Mg₂ZrTiO₆ (R3, rhombohedral) by DFT (PBEsol) -> electron effective mass 3.99 m0
Ba₅Sb₃ (P6₃/mcm, hexagonal), neutral interstitial antimony, 32-atom cell, Sb-rich growth conditions by vdW-DF2 (remark: doubtful: it includes the strain energy of another functional's geometry) -> ΔEf -1.5 eV
ZrMnGe (Pnma), (010) surface, 5.6 Å film by vdW-DF-C09 -> E_vac − EF 3.7 eV
CaAuBi2 (P4/nmm), (101) surface, 12.6 Å film by HSE06 hybrid DFT -> theoretical band gap Eg 0.0 eV